Simulation summary

In-Ga-Zn oxide (amorphous, 3:1:1 metal atomic ratio), O atom (bonded to 2 In and 1 Ga; 2.41 Å from the defect) at interstitial H (charge -1; as a hydroxyl; nearest metals Ga at 2.3 Å, In at 2.5 Å, In at 2.5 Å, In at 2.8 Å and Ga at 2.9 Å) / LAK on r²SCAN geometries (remark: such values missed their lab check; a learned potential made the glass; it may ionize in a larger cell; metals trap two of the electrons, and in HSE06 such forms are almost never as stable as charge +1; includes a lasting rearrangement of the glass; the sign means little, as η is near 1) / NQCC C_Q for ¹⁷O: -4.81 MHz
amorphous Al2O3 surface with an OH density of 7.2 nm⁻², etch step *Al + *OH + HCl(g) → *Al-Cl + H2O(g) (HCl turning OH into H2O), lateral cell area of 1.11 nm² / r²SCAN+rVV10 (remark: one patch of a glass that a learned potential made; the surface is metastable, as it has a lower form) / new aluminum–chlorine bond length in the product: 2.14 Å
AlN(10-10) (clean surface), surface Al atom (bonded to 3 N; 0.2 Å below the surface's top heavy atom; one of 6 alike) / HSE06 ΔSCF on r²SCAN+rVV10 geometries (remark: its lab check passed, but had no case like this) / Al 2p3/2 binding energy shift relative to the substrate peak: 0.87 eV
In-Ga-Zn oxide (amorphous, 2:1:2 metal atomic ratio), H atom (of a hydroxyl; nearest O at 1.011 and 1.46 Å; its O has Zn at 1.90 Å (which has 4 O), In at 2.10 Å (6 O)) at interstitial H (charge -1; as a hydroxyl; nearest metals Zn at 2.3 Å, Zn at 2.4 Å, In at 2.5 Å, In at 2.7 Å and In at 3.3 Å) / DFT-r2SCAN (remark: such values missed their lab check, which had only other elements; a learned potential made the glass; metals trap two of the electrons, and in HSE06 such forms are almost never as stable as charge +1; includes a lasting rearrangement of the glass) / ²H quadrupole coupling constant C_Q: 0.163 MHz / EFG asymmetry parameter η: 0.06
germanium-I, native Ge interstitial, at the measured lattice, charge +2, atom: Ge with 10 Ge at 2.60 to 2.91 Å, part of the defect / DFT-r2SCAN / ground-state Bader charge of Ge: 0.30 e / defect-induced change in the Bader charge on germanium: 0.30 e
gaseous Zn(tBu), name: (tert-butyl)zinc / ωB97M-V//ωB97X-D3(BJ) (remark: not checked against measurements) / first vertical ionization energy: 6.72 eV / adiabatic ionisation potential (AIP): 6.60 eV / EA (vertical): 0.81 eV / adiabatic electron affinity: 0.88 eV / vertical detachment energy of the anion: 0.95 eV
Hf5Rh2In4 (Pbam), relaxed using the r2SCAN functional, c the shortest axis and b the longest / r²SCAN with spin–orbit coupling + Boltzmann transport with a constant mean free path (remark: not checked against measurements) / three-axis average of the transverse orbital MR at a field-mean free path product of 100 T nm: 5.6 % / three-axis average of the transverse orbital MR at a field-mean free path product of 1000 T nm: 150 % / orbital Δρ∥/ρ0 averaged over three axes at Bℓ = 100 T·nm: 1.3 % / orbital Δρ∥/ρ0 averaged over three axes at Bℓ = 1000 T·nm: 14 %
neutral Br atom interacting with a neutral Hf atom in vacuum, head-on approach along the lowest potential curve found, at the stated c.m. energy / scalar-relativistic LDA (remark: not checked against measurements; lacks spin-orbit coupling, which matters here) / classical turning point at 1 eV: 1.807 Å / classical turning point at 3 eV: 1.750 Å / classical turning point at 10 eV: 1.618 Å / classical turning point at 30 eV: 1.422 Å / classical turning point at 100 eV: 1.155 Å
a-Ga-Zn-O (cation ratio Ga:Zn = 2:1), Ga atom (bonded to 4 O; 3.48 Å from the defect) at an O vacancy (charge +2; the missing O was bonded to 3 Ga; nearest metals Ga at 2.0 Å, Ga at 2.2 Å, Ga at 2.4 Å, Zn at 3.1 Å and Ga at 3.1 Å) / LAK on r²SCAN geometries (remark: such values missed their lab check; a learned potential made the glass) / C_Q (e²qQ/h) of ⁷¹Ga: 16.7 MHz
elementary step CHCHCH* + * → C2H2* + CH* on Si-terminated NiSi2(111) / optB88-vdW//rev-vdW-DF2 (remark: the same calculation in rev-vdW-DF2 missed its lab check) / activation energy from the adsorbed reactant: 2.44 eV
protolytic elimination of HBr from MoO2Br2 + HI to form MoO2BrI in the gas phase / r²SCAN-D4//ωB97X-D3(BJ) (remark: the same calculation in ωB97M-V missed its lab check on activation energies) / activation enthalpy at 298 K relative to the separated reactants on the singlet surface: 44.0 kJ mol⁻¹
ScRu6P4 (P-6m2), r2SCAN structure / r²SCAN with spin–orbit coupling + Boltzmann transport with a constant relaxation time (remark: the same calculation in r2SCAN missed its lab check on Hall coefficients for a constant mean free path; a component's sign depends on the scattering that is assumed; so anisotropic that a polycrystal's value can lie far from the mean) / normal Hall coefficient at 295 K (low field along a, negative for n-type conduction): -0.730 ×10⁻¹⁰ m³/C / ordinary part of the weak-field Hall coefficient at 295 K for H//c (RH < 0 if electron-like): 4.57 ×10⁻¹⁰ m³/C / low-field ordinary Hall constant at 295 K, averaged over field directions (positive if hole-like): 1.03 ×10⁻¹⁰ m³/C
bcc Mo(110) / Sc-terminated CrB-type ScSi(010) junction, stack given from the bottom up, 12/6 in-plane cell matching, maximum strain 1.7%, parallel close-packed rows / DFT-r2SCAN (remark: this method missed its lab check; an idealized interface) / adhesion work of ScSi atop Mo: 2.56 J/m²
PdSn3 (Cmce), r2SCAN-relaxed structure, b < c < a / LAK + Boltzmann transport with a constant relaxation time (remark: the same calculation in r2SCAN missed its lab check on Hall coefficients for a constant mean free path) / normal Hall coefficient at 295 K (low field along a, negative for n-type conduction): -7.26 ×10⁻¹⁰ m³/C / initial slope dρ_H/dB of the ordinary Hall resistivity for B ∥ b at 295 K (negative if electron-like): 1.81 ×10⁻¹⁰ m³/C / ordinary part of the weak-field Hall coefficient at 295 K for H//c (RH < 0 if electron-like): -1.23 ×10⁻¹⁰ m³/C / low-field ordinary Hall constant at 295 K, averaged over field directions (positive if hole-like): -2.22 ×10⁻¹⁰ m³/C
aqueous SiH2(NH2)-NHSiH3 + H2O reaction assisted by H3PO4 (Si–N cleavage, cluster model of hydrogen-rich nitride or polysilazane), 3 added explicit waters, c(etchant) = 1 mol/L, along the associative path / ωB97M-V/SMD//B3LYP-D4 (remark: this method missed its lab check; the change with temperature is unreliable; probably overstates the barrier, as another protonated group would leave first; ωB97M-V's Si-N barriers are far below those from measured etch rates) / ΔG‡ at 80 °C (maximum rise in G from the reactants or any prior minimum): 35.3 kJ mol⁻¹ / log10 k (Eyring, per bond, k in s⁻¹, 80 °C, 1 M etchant): 7.6 / ΔG‡ at 160 °C (maximum rise in G from the reactants or any prior minimum): 36.7 kJ mol⁻¹ / log10 k (Eyring, per bond, k in s⁻¹, 160 °C, 1 M etchant): 8.5
(101) face of alpha-cristobalite SiO2 carrying 4.9 hydroxyls per square nanometre as single silanols, Si atom (in C4H12NO3Si; bonded to N and 2 C, and to O of the surface) of the adsorbed product of the step O-SiMe2(NMe2)* + O3 → O-SiMe2(NMeCH2-OOOH)* (earlier: SiMe2(NMe2)2 binds at O-H and loses NMe2 as HNMe2), coverage 0.61 × 10¹⁴ cm⁻² / r²SCAN+rVV10 (remark: the product may have lower forms) / interatomic distance between bonded Si and N atoms: 1.78 Å / interatomic distance between bonded Si and C atoms: 1.85 Å / Si–O(surf) bond length: 1.64 Å / vertical offset Δz from the highest non-H atom of the pre-adsorption surface: 1.6 Å
one excess Zn atom in methyl-terminated silicate glass (SiCOH) having 2 methyl groups per 3 Si atoms, net charge +1, Fermi energy at midgap, cell average over ground-state sites / DFT-r2SCAN (remark: not checked against measurements; the glass is a bond-switching model) / insertion energy relative to bulk Zn: 2.50 eV / solution energy relative to a free Zn atom: 1.03 eV
4H-silicon carbide (P6_3mc), pair made of a Ti dopant on a Si site and a vacancy on the Si sublattice, 4H polytype, charge -2, spin 1, on the hexagonal site of Si and the quasi-cubic site of Si, about Cs symmetry, nucleus: C with 3 Si at 1.83 Å, with the most spin, mean of 2 alike / DFT-HSE06 / smallest-magnitude principal value of the ¹³C hyperfine tensor: 39.1 MHz / ¹³C hyperfine tensor eigenvalue with the second-largest absolute value: 39.8 MHz / principal ¹³C hyperfine coupling constant of largest magnitude: 110 MHz / core contribution to A_iso(¹³C): -26.8 MHz
Si-Ge bond oxidation in an aqueous medium with H2O2 as the oxidizing agent (SiGe represented by a SiH2(OH)-GeH3 cluster), multistep oxidation in 1 M etchant with 3 extra explicit solvent waters / ωB97M-V/SMD//B3LYP-D4 (remark: this method missed its lab check) / electronic energy of the post-reactive complex measured from the reactants at infinite separation: -504.5 kJ mol⁻¹
the gas-phase reaction MnCp(CO)2(SMe2) → MnCp(CO)2 + Me2S / a collision-limit estimate on ωB97M-V//PBE0-D3(BJ) (remark: not checked against measurements; unsure, as CCSD(T) disagrees; a ground state's spin is unsure) / upper-limit estimate of log10(k∞ / s⁻¹) at T = 200 °C: 6.8 / upper-limit estimate of log10(k∞ / s⁻¹) at T = 300 °C: 9.1 / upper-limit estimate of log10(k∞ / s⁻¹) at T = 400 °C: 10.7
gaseous CuCl(NH3), name: amminechlorocopper / binary-encounter-Bethe (BEB) theory on Hartree-Fock orbitals with an ωB97M-V threshold (remark: not checked against measurements; its ionization threshold is unsure; Hartree-Fock's electronic state may differ from DFT's) / total electron impact ionisation cross-section at 10 eV: 0.310 Å² / total electron impact ionisation cross-section at 12 eV: 1.03 Å² / total electron impact ionisation cross-section at 15 eV: 2.15 Å² / total electron impact ionisation cross-section at 20 eV: 3.85 Å² / total electron impact ionisation cross-section at 30 eV: 6.44 Å² / total electron impact ionisation cross-section at 50 eV: 8.83 Å²
zinc blende AlN with Er on 4.17% of the cation sites, stress-free, one quasi-random Al46Er2N48 cell / r²SCAN+rVV10 (remark: the same calculation in HSE06 missed its lab check; 4f levels left out) / theoretical band-gap energy (counting any defect levels): 3.71 eV
H-covered Si(100)-p(2×1) with all dimers doubly occupied (one H per dimer Si), Mg atom (in C5H5Mg; bonded to 5 C, and to Si of the surface) of the adsorbed product of the step Si-H* + MgCp2 → Si-Mg(C5H5)* + CpH, coverage 0.85 × 10¹⁴ cm⁻² / PBEsol ΔSCF on r²SCAN+rVV10 geometries (remark: not checked against measurements; the product may have lower forms) / core-level Mg 2p3/2 binding-energy shift (relative to Mg bonded to 10 C in gaseous MgCp2): -1.29 eV
gas-phase dissociative ionization e⁻ + BMe3(PH3) → BMe2(PH3) + CH3⁺ + 2 e⁻ / ωB97M-V//ωB97X-D3(BJ) (remark: not checked against measurements) / thermochemical threshold at 0 K: 13.34 eV
wurtzite GaN with 16.7% Sc on the cation sublattice, (0001) layer, +2% biaxial strain, one quasi-random Ga40Sc8N48 structure, lowest polarization-inversion path found with no constraint on the path, 48 formula units / DFT-r2SCAN (remark: not checked against measurements) / barrier height for polarization switching: 87.8 meV per formula unit
breaking of the Al-O bond in [Al(OH)3-OSi(OH)3]⁻ (a model cluster for aluminum silicate) by H3PO4 in aqueous solution, 3 added explicit waters, c(etchant) = 1 mol/L, via initial addition of the new group to the metal / B3LYP-D4/C-PCM (remark: this method missed its lab check; the metal has fewer neighbors than in many solids, so may react far more easily than its film; the metal may hold too few waters; ωB97M-V's barriers on metals are below measured ones; forms with a further bridge, which can be much lower, were left out) / free energy difference at 25 °C between the two points that fix the ωB97M-V barrier (upper minus lower): 49.8 kJ mol⁻¹
m-HfO2(-111) fluorinated to 18.3 F per nm², ligand transfer F* + Zn(CH3)2 → CH3* + ZnF(CH3), which hands CH3 to a top Hf atom (originally bonded to 5 F and 3 O), lateral cell area of 1.31 nm² / transition-state theory on rev-vdW-DF2//r²SCAN+rVV10 (remark: r2SCAN+rVV10 missed its lab check on barriers; a lower path may exist; the products lie above the transition state; the starting site has a lower form; the surface is metastable, as it has a lower form) / log10 of the pseudo-first-order rate constant in s⁻¹ per free site, from the gas at 1 Torr and 150 °C: -6.6 / log10 of the pseudo-first-order rate constant in s⁻¹ per free site, from the gas at 1 Torr and 250 °C: -5.2 / log10 of the pseudo-first-order rate constant in s⁻¹ per free site, from the gas at 1 Torr and 350 °C: -4.1 / log10 of the rate constant (s⁻¹) from the adsorbed state at 150 °C: 1.1 / log10 of the rate constant (s⁻¹) from the adsorbed state at 250 °C: 3.1 / log10 of the rate constant (s⁻¹) from the adsorbed state at 350 °C: 4.5
three-coordinated Si dangling-bond site (all three neighbours O) near the interface of SiO2 on a Si(111) substrate, interface model 2, distance from interface 1 into the amorphous SiO2: 1.2 Å / DFT-HSE06 (remark: one site in one model; one charge is only metastable; a nearby site is lower; a lower state of another sort isn't counted; this method missed its lab check) / vertical (Franck–Condon) transition level from charge state -1 to 0, above EV of Si: 0.42 eV / lattice relaxation energy following the vertical -1 → 0 transition: 1.15 eV / mass-weighted displacement ΔQ between charge states 0 and -1: 2.8 amu^½ Å
corundum-type gallium oxide, Pd dopant on a Ga site, each chemical potential set to the energy per atom of the pure element / rev-vdW-DF2 with HSE06 band edges (remark: not checked against measurements) / E_form (EF at midgap): 4.05 eV / preferred defect charge q with the electron chemical potential at mid-gap: 1 e
β-silicon nitride (P6_3/m), As dopant on a Si site, charge 0, spin 1/2, about Cs symmetry, nucleus: As with 4 N at 1.84 to 1.93 Å, part of the defect and with the most spin / r²SCAN on HSE06 geometries (remark: this charge is never the stable one; the isotropic part lacks core polarization; in a test radical the isotropic part was over 25% off the all-electron value) / ⁷⁵As isotropic hyperfine coupling constant a_iso: 4964 MHz / ⁷⁵As dipolar hyperfine coupling A_dip (A∥ = A_iso + 2A_dip): 52.3 MHz
polar orthorhombic (Pca21) ZrO2 with Ga on 6.25% of the cation sites and compensating vacancies on 1.56% of the O sites, (111) film at +2% biaxial strain, one quasi-random Zr30Ga2O63 cell / DFT-PBEsol (remark: not checked against measurements) / one third of the trace of the static dielectric tensor at fixed strain: 32.6 / clamped out-of-plane dielectric constant of the film (static): 36.0 / mean optical dielectric constant: 5.42 / long-axis (a) static dielectric constant, strain-clamped: 22.8 / κ along b (static, fixed strain): 33.7 / κ along the polar axis c (static, fixed strain): 41.3
nitrogen substituting for oxygen in amorphous indium gallium zinc oxide (In:Ga:Zn = 4:1:1), charge +1, as N bonded to an O, with O bonded to In at 2.05 Å, Ga at 2.07 Å, In at 2.41 Å, and N bonded to Zn at 2.00 Å, In at 2.17 Å, In at 2.20 Å / DFT-r2SCAN (remark: a learned potential made the glass) / O-N bond length: 1.546 Å / highest harmonic wavenumber of the defect with the host atoms frozen: 759 cm-1 / net Bader charge of that oxygen atom: -0.94 e / net Bader charge of that nitrogen atom: -0.86 e